{"compound": "Ti6AlCdP", "space_group": "P-62c", "method": "DFT-r2SCAN", "calculated band gap [eV]": 0.00}